Simulation summary

r²SCAN+rVV10 predicts that amorphous Al50Ge50 oxide (remark: a learned potential made the glass) has a phonon heat capacity Cv(500 K) in the harmonic approximation of 0.745 J/g·K and a phonon heat capacity Cv(600 K) in the harmonic approximation of 0.781 J/g·K. r²SCAN gives glassy (SnO2)0.72(SiO2)0.28 (remark: a learned potential made the glass) a dielectric constant κ (static) of 10.313.